{"formula": "CsRbNiCl₅", "sg": "Imm2, orthorhombic", "xc": "PET-OMat-S (machine-learned potential)", "bulk modulus [GPa]": 10}
{"formula": "Cu₃Si₂", "sg": "R-3m, rhombohedral", "xc": "PBEsol", "bulk modulus [GPa]": 144}
{"formula": "Sr₄AgAu₃Bi₄", "sg": "P-43m, cubic", "xc": "HSE06", "bulk modulus [GPa]": 46}
{"formula": "Sr₂PAt", "sg": "R-3m, rhombohedral", "xc": "PBEsol", "bulk modulus [GPa]": 31}
{"formula": "NiAs-type ZrTe", "sg": "P63/mmc", "xc": "PBEsol", "bulk modulus [GPa]": 105}
{"formula": "ScPd₄Au₃", "sg": "I4/mmm, tetragonal", "xc": "SevenNet-0 (machine-learned potential)", "bulk modulus [GPa]": 145}
{"formula": "AgHgS", "sg": "C2/m, monoclinic", "xc": "r2SCAN", "bulk modulus [GPa]": 27}
{"formula": "Ba₅Mg₄In₄", "sg": "C2/m, monoclinic", "xc": "PBEsol", "remark": "doubtful: it relaxed to a cell whose proportions differ from the given one's by over 8%", "bulk modulus [GPa]": 26}